Computed values

- MgFeO(PO<sub>4</sub>) in Cc: r2SCAN+U energy offset ΔE to the next same-spin valence band 0.00 eV
- Fr<sub>2</sub>PuO<sub>4</sub> in I4/mmm: r²SCAN energy offset ΔE to the next same-spin valence band 0.81 eV
- FeRuO<sub>4</sub> in I4<sub>1</sub>md: r2SCAN+U energy offset ΔE to the next same-spin valence band 0.31 eV
- CsRb2NpF6 in C2/m: r²SCAN energy offset ΔE to the next same-spin valence band 0.17 eV
- BaCa<sub>2</sub>MnSe<sub>4</sub> in Cmcm: r2SCAN+rVV10 energy offset ΔE to the next same-spin valence band 0.07 eV